| formula | case | theory | remark | result |
|---|---|---|---|---|
| InGaZnO4 (amorphous) | O atom (neighbours Zn at 2.10 Å (which has 4 O), In at 2.11 Å (4 O), In at 2.28 Å (5 O), In at 2.42 Å (5 O); 2.45 Å from the defect) at an O vacancy (charge 0; the missing O was bonded to 3 In; nearest metals In at 1.7 Å, In at 1.8 Å, In at 2.1 Å, Zn at 3.1 Å and In at 3.2 Å) | LAK with a full core hole on r2SCAN geometries | such values missed their lab check; a learned potential made the glass | O K-edge onset energy relative to that of the same atom in the defect-free cell -0.42 eV; defect-induced shift of the same atom's O K-edge absorption centroid -0.44 eV |
| short-circuited TaN(111)/Al0.75Y0.25N(0001)/TaN(111) capacitor with a wurtzite film and N-terminated electrodes | 8 cation layers, cation-ordered alloy with the minority species in zigzag chains, rocksalt-structured TaN strained into lattice match with the film, sharp-interface monodomain model, layers indexed from the interface at the tail of P | r2SCAN+rVV10 | not checked against measurements; the electrode is strained by up to 7.8%; an electrode reconstructed | out-of-plane polar offset Δz(cation–anion) at cation plane 1 0.48 Å; out-of-plane polar offset Δz(cation–anion) at cation plane 2 0.61 Å; out-of-plane polar offset Δz(cation–anion) at cation plane 3 0.59 Å; out-of-plane polar offset Δz(cation–anion) at cation plane 4 0.58 Å; out-of-plane polar offset Δz(cation–anion) at cation plane 5 0.58 Å; out-of-plane polar offset Δz(cation–anion) at cation plane 6 0.58 Å |